Simulation summary

Calculations on SiCl4 adsorbed on methylated amorphous SiO2 (a model of SiOCH), with 2.8 Si-CH3 and 1.4 OH per nm² (1.45 nm² cell, gas at 10 Pa) with transition-state theory on r2SCAN+rVV10 (remark: not checked against measurements; one patch of a glass that a learned potential made; the slab may have a lower form) yield a log₁₀ of the equilibrium fractional surface coverage of the undissociated molecule at 250 °C, reactions excluded of -8.1.
With transition-state theory on r2SCAN+rVV10, we obtain for trichloro(cyclopentadienyl)hafnium adsorbed on a full inhibitor layer of butanethiol (bound by BuSH → C4H9* + S* + ½ H2; 2.7 per nm²), less one molecule per cell, on clean tungsten (110) surface (1.48 nm² periodic slab, gas held at 10 Pa) (remark: not checked against measurements; with estimated vibrations) a log₁₀ of the equilibrium fractional surface coverage of the undissociated molecule at 250 °C, reactions excluded of 0.0.
Calculations on bis(cyclopentadienyl)dihydridomolybdenum adsorbed on a full inhibitor layer of acetylacetone (enol) (bound by Hacac + NH2* → C5H7O2* + NH3; 3.4 per nm²), less one molecule per cell, on amorphous Si3N4 with 4.3 NH2 and 4.3 NH per nm² (1.16 nm² cell, gas at 10 Pa) with transition-state theory on r2SCAN+rVV10 (remark: not checked against measurements; one patch of a glass that a learned potential made; the slab has a lower form; with estimated vibrations) yield a log₁₀ of the equilibrium fractional surface coverage of the undissociated molecule at 250 °C, reactions excluded of -6.8.
With transition-state theory on ωB97M-V//r2SCAN+rVV10, we obtain for Mo(CO)6 adsorbed on a full inhibitor layer of acetic acid (bound by AcOH + OH* → C2H3O2* + H2O; 5.4 per nm²), less one molecule per cell, on amorphous Al2O3 surface bearing 7.2 OH groups per nm² (1.11 nm² periodic slab, gas held at 10 Pa) (remark: not checked against measurements; one patch of a glass that a learned potential made; the reference layer relaxed to a lower form; the slab has a lower form; with estimated vibrations) a log₁₀ of the equilibrium fractional surface coverage of the undissociated molecule at 250 °C, reactions excluded of -5.7.
Calculations on (1-ethyl-1,4-cyclohexadiene)(ethylbenzene)ruthenium adsorbed on a full inhibitor layer of pyridine (bound by pyridine → pyridine*; 2.5 per nm²), less one molecule per cell, on clean ruthenium (0001) surface (1.57 nm² periodic slab, gas held at 10 Pa) with transition-state theory on optB88-vdW//r2SCAN+rVV10 (remark: not checked against measurements; with estimated vibrations) yield a log₁₀ of the equilibrium fractional surface coverage of the undissociated molecule at 250 °C, reactions excluded of -1.4.
Calculations on tricarbonyl(trimethylenemethane)ruthenium adsorbed on a full inhibitor layer of acetylacetone (enol) (bound by Hacac + OH* → C5H7O2* + H2O; 2.8 per nm²), less one molecule per cell, on Cu2O(100) with 5.6 bridging OH per 100 Å² (model for the native oxide on copper) (1.43 nm² periodic slab, gas held at 10 Pa) with transition-state theory on HSE06-D3(BJ)//r2SCAN+rVV10 (remark: not checked against measurements; with estimated vibrations) yield a log₁₀ of the equilibrium fractional surface coverage of the undissociated molecule at 250 °C, reactions excluded of -7.7.
With transition-state theory on ωB97M-V//r2SCAN+rVV10, we obtain for HfCl4 adsorbed on a full inhibitor layer of pyrrole (bound by pyrrole + OH* → C4H4N* + H2O; 3.3 per nm²), less one molecule per cell, on amorphous HfO2 with 6.7 OH per nm² (1.19 nm² cell, gas at 10 Pa) (remark: not checked against measurements; one patch of a glass that a learned potential made; with estimated vibrations) a log₁₀ of the equilibrium fractional surface coverage of the undissociated molecule at 250 °C, reactions excluded of 0.0.
Calculations on RuO4 adsorbed on a full inhibitor layer of butanethiol (bound by BuSH → C4H9S* + ½ H2; 5.6 per nm²), less one molecule per cell, on clean (100) surface of TiN (1.78 nm² periodic slab, gas held at 10 Pa) with transition-state theory on optB88-vdW//r2SCAN+rVV10 (remark: not checked against measurements; its electronic state is in doubt; the adsorbed precursor is ionized, so this holds only at about one per cell; the reference layer relaxed to a lower form; with estimated vibrations) yield a log₁₀ of the equilibrium fractional surface coverage of the undissociated molecule at 250 °C, reactions excluded of -3.8.
Calculations on H2O adsorbed on a full inhibitor layer of 2,2,6,6-tetramethyl-3,5-heptanedione (enol) (bound by Hthd → C11H19O2* + ½ H2; 1.3 per nm²) on clean copper (111) surface (1.48 nm² periodic slab, gas held at 10 Pa) with transition-state theory on optB88-vdW//r2SCAN+rVV10 (remark: r2SCAN+rVV10 missed its lab check on layers' densities and losses; includes a rearrangement of the surface) yield a log₁₀ of the equilibrium fractional surface coverage of the undissociated molecule at 250 °C, reactions excluded of -5.0.
Calculations on bis(ethylbenzene)molybdenum adsorbed on a full inhibitor layer of ethanol (bound by EtOH → C2H5O* + ½ H2; 5.9 per nm²), less one molecule per cell, on clean molybdenum (110) surface (1.54 nm² periodic slab, gas held at 10 Pa) with transition-state theory on r2SCAN+rVV10 (remark: not checked against measurements; the reference layer relaxed to a lower form; with estimated vibrations) yield a log₁₀ of the equilibrium fractional surface coverage of the undissociated molecule at 250 °C, reactions excluded of -7.7.
Calculations on methylsilane adsorbed on H-terminated Si(110) (one H per top-layer Si atom) (1.25 nm² periodic slab, gas held at 10 Pa) with transition-state theory on ωB97M-V//r2SCAN+rVV10 (remark: not checked against measurements) yield a log₁₀ of the equilibrium fractional surface coverage of the undissociated molecule at 250 °C, reactions excluded of -8.5.
Calculations on MoCl5 adsorbed on a full inhibitor layer of acetylacetone (enol) (bound by Hacac + OH* → C5H7O2* + H2O; 2.0 per nm²), less one molecule per cell, on amorphous TiO2 surface bearing 4.1 OH groups per nm² (1.46 nm² periodic slab, gas held at 10 Pa) with transition-state theory on r2SCAN+rVV10 (remark: not checked against measurements; one patch of a glass that a learned potential made; with estimated vibrations) yield a log₁₀ of the equilibrium fractional surface coverage of the undissociated molecule at 400 °C, reactions excluded of -4.6.